Simulation summary

crystal	system	functional	remark	result
the reaction Co(tmeda)* → Co(CH3N(CH2)CH2CH2N(CH3)CH3)* + H* on Co/Si-terminated CoSi(100)	tmeda: tetramethylethylenediamine	rev-vdW-DF2	this method missed its lab check	forward activation barrier from the adsorbed reactant 0.52 eV
SiCl loss from the ring (cyclo[CH(SiCl)CHCHCHCH]* → (Cp)* + SiCl*) on the Si-terminated (011) face of PtSi with axes b < a < c	-	rev-vdW-DF2	this method missed its lab check	forward activation barrier from the adsorbed reactant 0.73 eV
reaction Al(C2H5)2(acac)* → Al(C2H5)2* + acac* on Al-terminated θ-CuAl2(001)	acac: acetylacetonate	optB88-vdW//rev-vdW-DF2	the same calculation in rev-vdW-DF2 missed its lab check; the surface itself rearranges; DFT didn't follow the whole path	forward activation barrier from the adsorbed reactant 1.01 eV; ETS relative to the gas-phase reactant -1.21 eV
HCOOH* → HCO* + OH* on Mo(110) precovered with 5.3 Cl atoms/nm²	A = 1.12 nm²	rev-vdW-DF2	this method missed its lab check on clean surfaces' barriers; the layer rearranges into a higher form than its reference, and a lower one may exist	forward activation barrier from the adsorbed reactant 0.28 eV; reverse Ea relative to isolated adsorbed products 1.68 eV; TS energy shift, covered minus clean surface, gas-referenced 0.70 eV
dissociation of adsorbed SiHCl2 into adsorbed SiCl2 and adsorbed H on the Ru/Si-terminated (110) surface of CsCl-type RuSi	-	optB88-vdW//rev-vdW-DF2	the same calculation in rev-vdW-DF2 missed its lab check	forward activation barrier from the adsorbed reactant 0.46 eV
*PF3 → *PF2 + *F over Rh(211)	-	r2SCAN+rVV10//rev-vdW-DF2	the same calculation in rev-vdW-DF2 missed its lab check; the slab's lower magnetic state isn't used	forward activation barrier from the adsorbed reactant 0.57 eV; ETS relative to the gas-phase reactant -1.70 eV
reaction acac* → CH3C(CH)O* + CH3CO* on Al/Co-terminated CoAl(110)	acac: acetylacetonate	optB88-vdW//rev-vdW-DF2	the same calculation in rev-vdW-DF2 missed its lab check	forward activation barrier from the adsorbed reactant 0.61 eV
*CH3CC → *CH2CC + *H over Ni(111)	-	RPBE//rev-vdW-DF2	-	forward activation barrier from the adsorbed reactant 0.96 eV
transformation of surface-bound MoO(NH2)Cl into surface-bound MoO(HCl)(NH) on the Mo/N-terminated (001) facet of β-phase Mo2N	-	rev-vdW-DF2	this method missed its lab check	forward activation barrier from the adsorbed reactant 2.99 eV
Me-amd* + SiCl2* formation from SiCl2N(C(CH3)(NCH3))(CH3)* on (111)-oriented, Si-terminated CoSi2	Me-amd: N,N'-dimethylacetamidinate	optB88-vdW//rev-vdW-DF2	the same calculation in rev-vdW-DF2 missed its lab check	forward activation barrier from the adsorbed reactant 0.80 eV
surface reaction HF(ads) → F(ads) + H(ads) on Al/Rh-terminated RhAl(110)	-	rev-vdW-DF2	this method missed its lab check	forward activation barrier from the adsorbed reactant 0.09 eV; ETS relative to the gas-phase reactant -0.15 eV
surface decomposition of C2H4* to CH2CH* + H* on the Si termination of Mo3Si(110)	-	RPBE//rev-vdW-DF2	-	forward activation barrier from the adsorbed reactant 0.78 eV; ETS relative to the gas-phase reactant 0.63 eV